Compound & Symmetry & System & Method & Remark & N(E) within ~0.2 eV of E$_F$ [states/eV per atom] \\
\hline
hexagonal palladium monoselenide (PdSe) & No. 194 & (11$\bar{2}$0)-oriented surface, 7.6 Å thick layer & PBE & - & 0.572 \\
face-centered tetragonal indium metal(001) & - & 8.6 Å thick layer & PBE & doubtful & 0.576 \\